Crystal, Space group, Method, Remark, Relative total energy (P21/c phase taken as zero) [meV per atom]
orthorhombic SbNbO4, Pnna, LDA, doubtful: it includes the strain energy of another functional's geometry, -41.59
rutile TiO2, P42/mnm, LAK, doubtful: it includes the strain energy of another functional's geometry, -58.53
rutile HfO2, P4_2/mnm, WC, doubtful: it includes the strain energy of another functional's geometry, 52.72
tetragonal ZrS2, I4_1/amd, LDA (VWN), doubtful: it includes the strain energy of another functional's geometry, 106.5